Computed values

At the r2SCAN level, OsTiMgLiO6 in R3, rhombohedral shows a volume of 10.1 Å³ per atom.
According to r2SCAN+rVV10, Cs5I4Br in Amm2 has a ρ of 4.46 g/cm^3 and a cohesive energy E_c of 2.95 eV/atom.
At the r2SCAN level, Gd4As3Te in Pm-3m shows a K_0 of 75 GPa.
At the PBE level, MnVO4 in C2/c shows an E_f of -2.06 eV/atom.
At the r2SCAN+U level, MoCaF6 in P4_2/mcm, tetragonal shows a net magnetic moment μ of 0.00 μB/atom.
According to r2SCAN+rVV10, AuPt2CuS3 in Imma, orthorhombic has a net magnetic moment μ of 0.00 μB/atom.
At the r2SCAN level, GdCoSi3 in Pm-3m shows a net magnetic moment μ of 0.00 μB/atom.
At the r2SCAN+rVV10 level, HgCuRb2Cl6 in C2/c, monoclinic shows a volume of 27.5 Å³ per atom.
According to r2SCAN, GaMnKAs2 in I-4m2, tetragonal has an E_f of -0.58 eV/atom.
At the r2SCAN level, CuNiTi in I4mm, tetragonal shows a volume of 12.6 Å³ per atom.
According to r2SCAN+rVV10, palladium(IV) oxide (PdO2) in P-3m1, trigonal has a net magnetic moment μ of 0.00 μB/atom.
At the r2SCAN level, V2SrBaO6 in Fm-3m, cubic shows an E_f of -2.99 eV/atom.
According to r2SCAN, Cr2LuNaO8 in I-4m2, tetragonal has a volume of 12.7 Å³ per atom.
According to r2SCAN+rVV10, SnAsSe3 in R3m, rhombohedral has a volume of 24.4 Å³ per atom.
At the PBE level, CsCl-type AlPt (nonmagnetic calculation) shows a volume of 14.8 Å³ per atom.
According to r2SCAN+rVV10, VAg2LiO4 in C2/c, monoclinic has a volume of 13.3 Å³ per atom.